Computed values

r2SCAN predicts that the (100) facet of La-Rh-Pd compound La₂Rh₂Pd (space group Immm, no. 71) (slab thickness = 6.9 Å) has a surface energy γ of 1.22 J m-2.
optB88-vdW gives the (010) facet of W-Mo compound W₃Mo₂ (space group Fmmm, no. 69) (slab thickness = 8.9 Å) (remark: doubtful: it includes the strain energy of another functional's geometry) a surface energy γ of 3.25 J m-2.
PET-OMAD-S (machine-learned potential) predicts that the (100) surface of Hf2ZrNbN4 (space group I-4m2) (11.2 Å film) has a surface energy γ of 1.30 J m-2.
PBEsol gives the (001) facet of Ni-Cu-Al compound NiCuAl (space group Cmcm, no. 63) (slab thickness = 7.6 Å) a surface energy γ of 2.09 J m-2.
WC gives the (112̄0) facet of Ba-Cu-Zn compound BaCuZn₂ (space group R3̄m, no. 166) (slab thickness = 8.5 Å) a surface energy γ of 1.10 J m-2.
r2SCAN+rVV10 predicts that the (100) surface of D023 MgAg3 (space group I4/mmm) (4.1 Å film) (remark: doubtful: it includes the strain energy of another functional's geometry) has a surface energy γ of 1.23 J m-2.
PET-OMat-S (machine-learned potential) predicts that the (101) facet of Sc-Pt-In compound Sc₃Pt₂In (space group P4/mmm, no. 123) (slab thickness = 12.6 Å) has a surface energy γ of 1.33 J m-2.
PBEsol+SOC predicts that the (110) facet of Fe-Pt-Ni compound Fe₄Pt₃Ni (space group P4/mmm, no. 123) (slab thickness = 3.8 Å) has a surface energy γ of 2.46 J m-2.
optB86b-vdW gives the (112̄0) facet of potassium bismuth sulfide (space group P3̄m1, no. 164) (slab thickness = 8.1 Å) (remark: doubtful: it includes the strain energy of another functional's geometry) a surface energy γ of 0.51 J m-2.
SevenNet-l3i5 (machine-learned potential) gives the (110) facet of rutile magnesium fluoride (slab thickness = 9.8 Å) a surface energy γ of 0.59 J m-2.
PET-MAD-S 1.6 (machine-learned potential) gives the (001) surface of MoAl2 (space group Cmcm) (7.3 Å film) a surface energy γ of 2.34 J m-2.
HSE06 gives the (100) facet of yttrium vanadium oxide (YVO₃) (space group Pnma, no. 62) (slab thickness = 5.6 Å) a surface energy γ of 1.42 J m-2.